Crystal & Space group & System & Theory & Remark & Result \\
\hline
Al3IrRu4NbTi & Amm2, #38 & (100)-plane biaxial strain: -0.75% & vdW-DF-cx & doubtful & electronic density of states near the Fermi level (within about 0.2 eV) 0.395 states/eV per atom \\
Sn8S2Se3Te3 & Pmm2 & -1% biaxial strain in the (010) plane & GGA-PBE & - & maximum first-shell bond length around tellurium 3.286 Å; perpendicular strain ε⊥ along the (010) normal 0.636 % \\